Calculated properties

CdSnTeO6 [R3] | HSE06 hybrid DFT | formation energy from the elements: -1.2 eV/atom
SrCoRuAs2 [I-4m2] | r2SCAN meta-GGA | formation energy from the elements: -0.7 eV/atom
Sr$_2$AsCl [R-3m, no. 166] | r2SCAN meta-GGA | formation energy from the elements: -2.0 eV/atom
CaPd$_2$H [I4/mmm, no. 139] | r2SCAN meta-GGA | formation energy from the elements: -0.5 eV/atom
Al$_5$C$_3$N [P6$_3$mc, no. 186] | r2SCAN meta-GGA | formation energy from the elements: -0.5 eV/atom
CH$_3$Cl [Cmc2$_1$, no. 36] | r2SCAN+D4 | formation energy from the elements: -0.3 eV/atom
Na5I3Br2 [Immm] | r2SCAN+rVV10 | formation energy from the elements: -1.6 eV/atom
ZrTi3C4 [Pm-3m] | r2SCAN meta-GGA | formation energy from the elements: -0.9 eV/atom
BeInGaF$_4$ [Pnma, no. 62] | r2SCAN meta-GGA | formation energy from the elements: -2.5 eV/atom
HgTeF6 [R3] | r2SCAN+D4 | formation energy from the elements: -1.9 eV/atom
Bi$_2$ZnO$_6$ [P4$_2$/mnm, no. 136] | r2SCAN meta-GGA | formation energy from the elements: -1.1 eV/atom
Zr$_5$Pb$_3$N [P6$_3$/mcm, no. 193] | r2SCAN meta-GGA | formation energy from the elements: -0.7 eV/atom